We ran DFT-r2SCAN on Ga₂Ir₃Ba (P6/mmm, No. 191) and found that its free-carrier plasma energy without interband screening is 5.64 eV, its smallest principal Drude plasma energy ħω_p is 4.04 eV, its lowest-energy plasmon is 12.52 eV, its LSPR quality factor −ε′/ε″ (λ = 633 nm) is 0.75, its solar-weighted absorptance of an optically thick sample is 34 % and its daylight transmission at 10 nm thickness is 36 %.